[r²SCAN] Mg2CdSe3 (space group Cc): G = 17 GPa, Young modulus = 45 GPa
[r²SCAN] Bi2Ga4O9 (space group P21212): G = 57 GPa, Young modulus = 144 GPa
[r2SCAN+U+rVV10] CuMnCl3 (space group R-3): G = 13 GPa, Young modulus = 33 GPa
[r2SCAN+rVV10] TlAgSe (space group Pnma): G = 14 GPa, Young modulus = 39 GPa
[r²SCAN] pyrochlore Er2Ti2O7: G = 114 GPa, Young modulus = 290 GPa
[r2SCAN+rVV10] KGeP (space group P63mc): G = 29 GPa, Young modulus = 71 GPa
[r²SCAN] PdSnSe (space group P213): G = 43 GPa, Young modulus = 111 GPa
[r²SCAN] B33 ZrNi (space group Cmcm): G = 39 GPa, Young modulus = 107 GPa